Computed values

We ran harmonic transition-state theory on optB88-vdW//rev-vdW-DF2 on the reaction Sc(N(CH3)2)3* → Sc(CH3NCH2)(N(CH3)2)2* + H* on Al/Sc-terminated Al3Sc(111) precovered with 15.3 Al per nm² (A = 2.03 nm²) (remark: the same calculation in rev-vdW-DF2 missed its lab check on clean surfaces' barriers; the surface itself rearranges; an adsorbed state may be short-lived; the barrier may be far too high, as the path may not begin at the reactant's lowest pose; only an estimate, as no saddle converged; may be too fast, as any rise to the separated fragments isn't counted) and found that its log₁₀ of the forward rate constant kf (s⁻¹) at 200 °C is 0.4, its log₁₀ of the forward rate constant kf (s⁻¹) at 300 °C is 2.5 and its log₁₀ of the forward rate constant kf (s⁻¹) at 400 °C is 4.1.